Computed values

erlichmanite (osmium(IV) sulfide), Ta_Os, doped with 12.5% tantalum / DFT-PBE / lattice constant a 5.715 Å / mean distance from the doped site to its 6 nearest neighbours 2.452 Å / change in volume per atom 2.926 %
BiCl4Tl (Cmmm), (010) facet, thickness t = 5.1 Å / DFT-PBEsol / electron affinity 4.26 eV